When SnO₂ (space group P42/mnm) with 2.08% of the Sn atoms replaced by Nb (5.7×10²⁰ cm⁻³) (neutral dopants in a periodic supercell, undoped r2SCAN lattice parameters, without SOC) is calculated with LAK on r2SCAN geometries (remark: not checked against measurements; dopant states pin the Fermi level, so the carrier count is an estimate), the dopant scattering potential for electrons (rms matrix element times cell volume, between states 0.57 Å⁻¹ apart and 1.07 eV from the band edge) is 53 eV Å³.
When a Zn atom (bonded to 4 O; 3.78 Å from the defect) at an O vacancy holding one H (charge -1; as H on metal; the missing O was bonded to 1 In and 2 Ga; nearest metals Ga at 1.6 Å, In at 2.1 Å, Ga at 2.5 Å, Zn at 3.4 Å and In at 3.5 Å) in low-density a-InGaZnO₄ model with ρ = 5.53 g·cm⁻³ is calculated with r2SCAN (remark: not checked against measurements; a learned potential made the glass; metals trap two of the electrons, and in HSE06 such forms are almost never as stable as charge +1; includes a lasting rearrangement of the glass; without the cell's charged background, about 0.2 eV higher per unit of positive charge; with the core hole its sign may differ), the initial-state Zn 1s binding-energy shift (relative to its element's mean in the defect-free film) is -0.21 eV and the initial-state Zn 1s binding-energy shift (relative to the same atom without the defect) is -0.51 eV.
When the etch step (*Si)2(*SiH)Si(OH) + HF(g) → (*Si)(*SiH)SiF(OH) + *SiH (HF breaking the Si-Si back bond) on Si(100)-2×1 with the dangling bond of every dimer atom saturated by one H (periodic slab with a lateral area of 1.18 nm²) is calculated with r2SCAN+rVV10, the length of the new Si-F bond in the product is 1.61 Å and the length of the new Si-H bond in the product is 1.49 Å.
We ran r2SCAN+rVV10//rev-vdW-DF2 on the (103) surface of VAl3 (I4/mmm) (outer planes as cut: Al/Al/V/Al at depths of 0.0/0.6/1.1/1.7 Å, axes: 3.8 × 3.8 × 8.3 Å) (remark: not checked against measurements) and found that its work function is 4.47 eV.